Calculated properties

According to r²SCAN, Hf2TiNbN4 (space group P4/mmm) has a net spin moment of 0.00 μB per atom.

According to r²SCAN, FeCo2Si6 (space group I4/mmm) has a net spin moment of 0.00 μB per atom.

At the r²SCAN level, lithiated spinel LiTiO2 shows a net spin moment of 0.03 μB per atom.

At the r2SCAN+rVV10 level, TlOs3O9 (space group P6/mmm) shows a net spin moment of 0.00 μB per atom.

At the r²SCAN level, Sc2IrO6 (space group P4_2/mnm) shows a net spin moment of 0.00 μB per atom.

According to r²SCAN, LiCuMn5Te8 (space group P3m1) (remark: the magnetic order is undecided) has a net spin moment of 1.40 μB per atom.

According to r2SCAN+rVV10, Sn20Te9S30Cl20 (space group P1) has a net spin moment of 0.00 μB per atom.

According to r2SCAN+U, Cu2NiSnO4 (space group P2/m) has a net spin moment of 0.00 μB per atom.

At the HSE06+D3 level, BeIBr (space group Pna2_1) shows a net spin moment of 0.00 μB per atom.

At the r²SCAN level, Zn3SiAs2Se2 (space group P-4m2) shows a net spin moment of 0.00 μB per atom.

At the r²SCAN level, Pt3O4 (space group Pm-3n) shows a net spin moment of 0.00 μB per atom.

According to r²SCAN, Y3CCl (space group C2/m) has a net spin moment of 0.00 μB per atom.

According to r²SCAN, Cr9C7N2 (space group Immm) has a net spin moment of 1.01 μB per atom.

At the r2SCAN+rVV10 level, RbTlMn3Te4 (space group Pbam) shows a net spin moment of 0.00 μB per atom.

At the r²SCAN level, HgGe22P6H6 (space group R-3) shows a net spin moment of 0.00 μB per atom.

At the r2SCAN+D4 level, RaHg2Po3 (space group Cmcm) shows a net spin moment of 0.00 μB per atom.

At the r²SCAN level, LiGaO2 (space group P212121) shows a net spin moment of 0.00 μB per atom.

At the r²SCAN level, L12 FeNi3 (space group Pm-3m) shows a net spin moment of 1.33 μB per atom. As measured, FeNi3 (Pm-3m) has a saturation moment per atom of 1.2 μB (Cu3Au type, ordered, approximate).

According to r²SCAN, DyMgB4 (space group Cmmm) (remark: 4f moments left out) has a net spin moment of 0.00 μB per atom.

At the r²SCAN level, Ca2FePdH6 (space group P-3m1) shows a net spin moment of 0.00 μB per atom.

According to vdW-DF-cx, AcBr2F (space group R3m) has a net spin moment of 0.00 μB per atom.

According to r2SCAN+rVV10, Ca2AlGeO6 (space group P2_1/c) (remark: the magnetic order is undecided) has a net spin moment of 0.10 μB per atom.

According to r²SCAN, InTaO3 (space group R-3) has a net spin moment of 0.00 μB per atom.

At the rev-vdW-DF2 level, Li4(O2)F2 (space group P6_3/mmc) shows a net spin moment of 0.00 μB per atom.